DFT results

## PbSnMgTe₃ [Imm2, orthorhombic]
DFT-HSE06 results
longest distance from Sn to its first shell of neighbours: 3.284 Å

## Cu₇Sn₃ [C2/m, monoclinic], +1.5% uniaxial strain along [001]
DFT-r2SCAN results
longest distance from Sn to its first shell of neighbours: 3.068 Å
mean transverse strain: -0.761 %

## AgSn₂Se₃ [Immm, orthorhombic], +1% biaxial strain in the (001) plane
DFT-r2SCAN results
longest distance from Sn to its first shell of neighbours: 2.923 Å
strain normal to the (001) plane: -1.044 %

## Ba₂SnTe₃ [C2/c, monoclinic], at 4.5 GPa
DFT-HSE06 results
longest distance from Sn to its first shell of neighbours: 3.175 Å
change in volume: -11.03 %

## SnPt₃Te₈ [P2/m, monoclinic], -4.5% biaxial strain in the (010) plane
DFT-r2SCAN results
longest distance from Sn to its first shell of neighbours: 2.937 Å
strain normal to the (010) plane: 2.485 %

## Ag₄Zn₂SnSiO₈ [P1, triclinic]
DFT-HSE06 results
longest distance from Sn to its first shell of neighbours: 1.956 Å

## Hf₂Ti₂SnS₁₀ [C2/m, monoclinic], at 4 GPa
r²SCAN+D3(BJ) results
longest distance from Sn to its first shell of neighbours: 2.560 Å
change in volume: -8.259 %

## Hf₄ZrSnN₈ [Amm2, orthorhombic], +2.4% uniaxial strain along [010]
DFT-r2SCAN results
longest distance from Sn to its first shell of neighbours: 2.412 Å
mean transverse strain: -0.372 %

## PbSnS2 [Amm2]
r²SCAN+rVV10 results
longest distance from Sn to its first shell of neighbours: 2.523 Å

## Cu₄SnGeTe₆ [Cm, monoclinic], +0.5% uniaxial strain along [010]
DFT-r2SCAN results
longest distance from Sn to its first shell of neighbours: 2.861 Å
mean transverse strain: -0.146 %

## Cu₄Ag₂PdIn₃Sn₂ [Pm, monoclinic], +3% uniaxial strain along [001]
DFT-r2SCAN results
longest distance from Sn to its first shell of neighbours: 3.284 Å
mean transverse strain: -1.026 %

## Cd₂Sn₂PSb₃ [C2, monoclinic], -1.2% biaxial strain in the (001) plane
DFT-r2SCAN results
longest distance from Sn to its first shell of neighbours: 2.838 Å
strain normal to the (001) plane: 1.139 %

## SnGeSi₄N₈ [Pm, monoclinic], +1% uniaxial strain along [100]
DFT-r2SCAN results
longest distance from Sn to its first shell of neighbours: 2.019 Å

## β-SnS [Cmcm]
DFT-r2SCAN results
longest distance from Sn to its first shell of neighbours: 2.908 Å

## Rh₇Sn₃ [C2/m, monoclinic], +3% uniaxial strain along [010]
DFT-r2SCAN results
longest distance from Sn to its first shell of neighbours: 3.268 Å
mean transverse strain: -1.075 %

## Cd₄SnSiO₈ [P2/m, monoclinic], at 1.5 GPa
DFT-r2SCAN results
longest distance from Sn to its first shell of neighbours: 2.072 Å
change in volume: -0.907 %

## SnC₂N₂Se₂ [P1̄, triclinic], at 3 GPa
r²SCAN+rVV10 results
longest distance from Sn to its first shell of neighbours: 2.307 Å
change in volume: -11.91 %

## SrSn₃Ti₄O₁₂ [Amm2, orthorhombic]
DFT-r2SCAN results
longest distance from Sn to its first shell of neighbours: 2.350 Å

## Pb₄SnSe₂Te₃ [Imm2, orthorhombic], +3% biaxial strain in the (010) plane
DFT-HSE06 results
longest distance from Sn to its first shell of neighbours: 3.299 Å
strain normal to the (010) plane: -0.438 %

## SnGeSeTe [Pmmm, orthorhombic], at 1 GPa
DFT-r2SCAN results
longest distance from Sn to its first shell of neighbours: 2.991 Å
change in volume: -1.781 %

## Ta₂SnSe₄ [Imm2, orthorhombic], +3.6% biaxial strain in the (100) plane
DFT-r2SCAN results
longest distance from Sn to its first shell of neighbours: 3.479 Å
strain normal to the (100) plane: -0.980 %

## Sn₃Pb₃STe₅ [Cm, monoclinic], -1.6% biaxial strain in the (001) plane
DFT-HSE06 results
longest distance from Sn to its first shell of neighbours: 3.677 Å
strain normal to the (001) plane: 0.998 %

## Rh₁₀SnGe₅ [Pm, monoclinic], -3% biaxial strain in the (001) plane
DFT-r2SCAN results
longest distance from Sn to its first shell of neighbours: 3.130 Å
strain normal to the (001) plane: 4.423 %

## PdCo₂Sn₄ [C2/m, monoclinic], +1.6% biaxial strain in the (100) plane
DFT-r2SCAN results
longest distance from Sn to its first shell of neighbours: 3.268 Å
strain normal to the (100) plane: -1.432 %